First-principles data

Cl-passivated Si(001)-2×1, band of the antisymmetric deformation of GeH3 bonded to Ge (2 modes per cell) at the reacting site after the step GeH4(g) + Cl* → GeH3* + HCl(g) (at a surface Ge atom next to Si), cell area 2.4 nm² by PBEsol (remark: not checked against measurements; the product may have lower forms; rough, from few k-points) => absolute IR intensity A per cell (E ∥ surface, both directions summed) 130 km/mol
S at the bcc Mo Σ5(001) twist boundary, interstitial solute, N/A = 1.01 nm⁻² by LAK + Landauer transport (remark: the same calculation in r2SCAN missed its lab check on pure metals' clean boundaries; may not be converged) => solute-induced increase in specific grain boundary resistance 0.090 fΩ m², area-normalized resistance 1.28 fΩ m², mean electron reflection probability 60.5 %, ballistic Landauer conductance per unit area 0.4723 ×10¹⁵ S/m²
gas-phase dissociation MoO2Cl(OtBu) → MoO2Cl + OtBu by ωB97M-V//ωB97X-D3(BJ) (remark: not checked against measurements) => BDE at 0 K 4.26 eV
CCHCH₂CCCH₂CHC adsorbed on the Ir(211) surface by rev-vdW-DF2 => shortest C-Ir distance (adsorbate C, surface Ir) 1.94 angstrom, longest C-C bond length in the adsorbate 1.53 angstrom
the gas-phase dissociation MePO3H2⁺ → CH3P(O)OH + OH⁺, parent molecule: methylphosphonic acid by ωB97M-V//ωB97X-D3(BJ) (remark: not checked against measurements) => fragmentation energy at 0 K 7.98 eV
Co at the Σ7 (111) twist grain boundary in fcc Cu, substitutional (Cu replaced), solute loading 2.58 atoms per nm² by LDA + Landauer transport (remark: the same calculation in r2SCAN missed its lab check on pure metals' clean boundaries; the solute hardly binds there; the solute's site lies off the boundary plane; the solute changed the boundary's structure; the functionals differ widely on the added resistance; what a magnetic solute adds depends strongly on the functional; may not be converged) => spin-up areal resistance 0.286 fΩ m², spin-down RA product 1.16 fΩ m²
monoclinic HfO2 [P21/c], vacancy of Hf, charge -3, spin 1/2, about C1 symmetry, nucleus: Hf with 7 O at 2.05 to 2.25 Å, 4.05 Å from the atom with the most spin by PBEsol on HSE06 geometries (remark: this charge is never the stable one) => atomic spin population (Voronoi partitioning) 0.008 electrons
vacancy-compensated antipolar Pbca-Hf₀.₅Zr₀.₅O₂ (6.25 cation% La, 3.12 cation% Ge, 1.56% of O sites vacant), 0 GPa, Zr₁₅Hf₁₄La₂GeO₆₃ quasirandom supercell, single configuration by LDA (remark: not checked against measurements) => shortest pseudocubic lattice parameter 4.994 angstrom, second-longest pseudocubic lattice parameter 5.052 angstrom, long-axis lattice parameter of the pseudocubic cell 5.201 angstrom
first transition state in the aqueous oxidation of the Si-H bond of Si(SiH3)(PH2)(OH)-H (a cluster model of silicon with phosphorus) by HO2⁻, 3 further explicit waters, etchant at 1 mol/L, multistep oxidation; at this point: Si-O forms by ωB97M-V/SMD//B3LYP-D4 => Si(central)–H(leaving) Wiberg index 0.84, IAO net charge q(Si) of the central atom 0.85 e, IAO-derived partial atomic charge on the H being displaced -0.22 e, WBI of the forming Si–O bond 0.17
gaseous TaMe2⁻, triplet, anion of: dimethyltantalum by ωB97X-D3(BJ) (remark: a ground state's spin is unsure) => zero-point vibrational energy 1.775 eV
Si₂Cl₆ on the mixed cobalt/silicon-terminated CoSi₂ (110) surface by optB88-vdW//rev-vdW-DF2 (remark: the same calculation in rev-vdW-DF2 missed its lab check) => adsorption energy ΔE_ads (exothermic negative) -0.75 eV, reaction energy to form it from the gases HCl, SiH₄ and H₂ -5.66 eV
Ba–Os pair (neutral atoms, isolated), in the lowest electronic state located by scalar-relativistic r²SCAN => HOMO level at 0.9 Å separation -2.37 eV, HOMO level at 1 Å separation -2.69 eV, HOMO level at 1.1 Å separation -3.77 eV, HOMO level at 1.2 Å separation -5.46 eV, HOMO level at 1.3 Å separation -5.44 eV, HOMO level at 1.4 Å separation -5.21 eV
Al₂O₃ [No. 167], (01-12) cleavage through a layer of interstitial H, corundum phase, H areal density 8.2 nm⁻² or 2 per in-plane primitive cell, neutral supercell, cut across a 1.35 Å interlayer spacing, O termination on both sides by r²SCAN+rVV10 on r²SCAN geometries (remark: not checked against measurements; may depend on the slab's thickness) => relaxed ΔW_sep per H atom (bulk-to-surface E_seg, negative if embrittling) -1.71 eV, relative shift of the relaxed separation work from the pure-crystal value -51.0 %, relaxed work of separation W_sep (both surfaces combined) 2.15 J m-2
In-Ga-Zn oxide (amorphous, 1:3:2 metal atomic ratio), In atom (bonded to 6 O; 3.04 Å from the defect) at interstitial H (charge -1; as H on metal; nearest metals Zn at 1.6 Å, Ga at 2.2 Å, Zn at 2.7 Å, Ga at 2.9 Å and In at 3.0 Å) by r²SCAN (remark: such values missed their lab check, which had only other elements; a learned potential made the glass; usually not the lowest form at this charge) => ¹¹⁵In C_Q 187 MHz, EFG asymmetry parameter η 0.41
a 4-layer stack of BN in Ab Bc Ab Bc stacking, sites lettered from the bottom, anions in capitals by rev-vdW-DF2 with spin-orbit coupling (remark: not checked against measurements) => layer 1 character of the conduction-band minimum (bottom layer = 1) 8 %, layer 2 character of the conduction-band minimum (bottom layer = 1) 49 %, layer 3 character of the conduction-band minimum (bottom layer = 1) 29 %, layer 4 character of the conduction-band minimum (bottom layer = 1) 13 %
dissociative (e,2e) reaction of gas-phase ZrOI₂ leading to neutral ZrOI and the I⁺ ion by PBE0-D3(BJ)//ωB97X-D3(BJ) (remark: not checked against measurements; includes a large, rough spin-orbit shift) => minimum energy thermochemically required for the reaction at 0 K 13.98 eV
N vacancy near the interface of Si₃N₄ deposited on the polar faces of GaN, 5.3 Å into amorphous Si₃N₄ from interface 2 (N face, (000-1), of GaN), site bonded to 3 Si by HSE06 (remark: one site in one model; includes a wider rearrangement of the stack; the defect moves or rebonds away from this site; this method missed its lab check; includes rebonding) => trap energy E_T − E_v in GaN band-edge reference, vertical transition 0 → +1 0.98 eV, lattice relaxation energy following the vertical 0 → +1 transition 1.16 eV, configuration coordinate displacement ΔQ for the +1/0 transition 17.0 amu^½ Å
amorphous SiO2 with 4.1 OH per nm², bis(acetylacetonato)dicarbonylruthenium adsorbed on a full inhibitor layer of acetic acid (bound by AcOH + OH* → C2H3O2* + H2O; 3.4 per nm²), less one molecule per cell,, 1.45 nm² cell by transition-state theory on r²SCAN+rVV10 (remark: not checked against measurements; one patch of a glass that a learned potential made; the slab has a lower form; with estimated vibrations) => Arrhenius activation energy for molecular desorption (250 °C) 0.88 eV, log10 of the desorption prefactor of the molecularly adsorbed species in s⁻¹ at 250 °C 18.7, lg(k_des/s⁻¹), molecular desorption, T = 150 °C 8.2, lg(k_des/s⁻¹), molecular desorption, T = 250 °C 10.3, lg(k_des/s⁻¹), molecular desorption, T = 350 °C 11.6
AlBr₂(ads) → AlBr(ads) + Br(ads) on Al₃Sc(111) with mixed Al/Sc termination by rev-vdW-DF2 (remark: this method puts whole depositions too far uphill) => ΔE_rxn (species adsorbed separately) -0.15 eV
amorphous InGaZnO4 (cooled at 3 K/ps), Ga atom (bonded to 4 O; 2.03 Å from the defect) at an O vacancy holding one H (charge +1; as H on metal; the missing O was bonded to 1 In and 2 Ga; nearest metals Ga at 1.5 Å, Ga at 2.0 Å, In at 2.5 Å, In at 3.2 Å and Ga at 3.6 Å) by HSE06 on r²SCAN geometries (remark: such values missed their lab check; a learned potential made the glass; includes a lasting rearrangement of the glass) => ⁷¹Ga QCC (C_Q) 18.2 MHz
gas-phase dissociative electron attachment e⁻ + Rh(CNMe) → Rh + CNMe⁻ (as loosely held pieces), CNMe: methyl isocyanide by PBE0-D3(BJ)//ωB97X-D3(BJ) (remark: not checked against measurements; a ground state's spin is unsure; an atom's spin-orbit lowering may be too small) => minimum energy thermochemically required for the reaction at 0 K 2.46 eV
reaction TiCp(NH)Cl3* → TiCpCl3* + NH* on N/Ti-terminated TiN(100) by RPBE//rev-vdW-DF2 => transition-state energy relative to the adsorbed reactant 1.71 eV
Ge₃Zr₅ [No. 193], relaxed using the r2SCAN functional by PBEsol + Boltzmann transport with a constant mean free path (remark: not checked against measurements) => transverse orbital magnetoresistance Δρ/ρ at Bλ = 100 T nm (averaged over three axes) 1.9 %, transverse orbital magnetoresistance Δρ/ρ at Bλ = 1000 T nm (averaged over three axes) 41 %, orbital contribution to the longitudinal magnetoresistance at Bλ = 100 T nm, averaged over x, y and z 0.77 %, orbital contribution to the longitudinal magnetoresistance at Bλ = 1000 T nm, averaged over x, y and z 13 %
gas-phase reaction V(NMe2)4 + NH3 → V(NH2)(NMe2)3 + HNMe2 by ωB97M-V//PBE0-D3(BJ) (remark: not checked against measurements; the barrier from the reactants' complex may be much higher) => single-step enthalpy of the transition state relative to separated reactants at 298 K 71.7 kJ mol⁻¹, single-step activation free energy from separated reactants at 298 K and 1 bar 121 kJ mol⁻¹, single-step activation free energy from separated reactants at 500 K and 1 bar 153 kJ mol⁻¹, single-step activation free energy from separated reactants at 700 K and 1 bar 184 kJ mol⁻¹
amorphous In-Zn oxide (In:Zn = 1:5), Zn atom (bonded to 4 O; 2.39 Å from the defect) at interstitial H (charge -1; as a hydroxyl; nearest metals Zn at 2.4 Å, Zn at 2.5 Å, In at 2.6 Å, Zn at 2.7 Å and In at 2.9 Å) by HSE06 on r²SCAN geometries (remark: such values missed their lab check; a learned potential made the glass; it may ionize in a larger cell; metals trap two of the electrons, and in HSE06 such forms are almost never as stable as charge +1) => ⁶⁷Zn C_Q 15.7 MHz
electron-impact fragmentation of AlH₂(NH₂) gas into the cation AlH(NH₂)⁺ and the atomic anion H⁻ by ωB97M-V//ωB97X-D3(BJ) (remark: not checked against measurements) => minimum energy thermochemically required for the reaction at 0 K 9.67 eV
PdSi [No. 62], Nᵢ by LAK + defect scattering theory (remark: not checked against measurements) => isotropic average of the dilute-limit defect resistivity per at.% 28.5 μΩ cm per at.%
bare W(110) versus amorphous SiO2 with 4.1 OH per nm², initial uptake of tetrakis(dimethylamido)zirconium after the inhibitor acetylacetone (enol) (100 Pa; a full layer wherever it stays), precursor at 10 Pa by transition-state theory on optB88-vdW//r²SCAN+rVV10 (no better than guessing on published processes) (remark: r2SCAN+rVV10 missed its lab check on sticking probabilities; first steps on ideal surfaces, not a film's selectivity; one patch of a glass that a learned potential made; the slab has a lower form; this approach missed its lab check on selectivity; uptake on SiO2 may be too high; uptake on W(110) may be too high) => log10 of the ratio of the uptake rate on W(110) to that on SiO₂ at 150 °C -22.6, log10 of the ratio of the uptake rate on W(110) to that on SiO₂ at 250 °C -20.4, log10 of the ratio of the uptake rate on W(110) to that on SiO₂ at 350 °C -18.9
Ir–Au pair (neutral atoms, isolated), lowest state found, impact parameter b = 0, vs. E_cm by scalar-relativistic MP2 (remark: not checked against measurements) => minimum interatomic separation R_min in a collision at 300 eV 1.023 angstrom
rutile MgF2 [P42/mnm], interstitial P by HSE06 (remark: a lower state may be missing; this method missed its lab check on levels) => full width at half maximum of the emission band at 300 K for electron capture at charge +2 0.96 eV
F-adsorbed W(110) (θ = 7.1 F/nm², initially adsorbate-free surface), 0.85 nm² surface cell by r²SCAN+rVV10 => back bonds broken per computational cell 0.0
SiH₃CH₂CHCH₂* → CH₂CHCH₂* + SiH₃* on Ni-terminated δ-Ni₂Si(100) (b < a < c) by harmonic transition-state theory on r²SCAN+rVV10//rev-vdW-DF2 (remark: the same calculation in rev-vdW-DF2 missed its lab check on barriers; the barrier may be too low, as DFT didn't follow the whole path; it probably has a faster way to split) => log10 k_fwd (s⁻¹) at 200 °C 1.1, log10 k_fwd (s⁻¹) at 300 °C 3.2, log10 k_fwd (s⁻¹) at 400 °C 4.7, lg(k_rev/s⁻¹) at 300 °C, site-normalised, unit coverages 0.4, log10 of the reactive sticking coefficient at 300 °C 0.0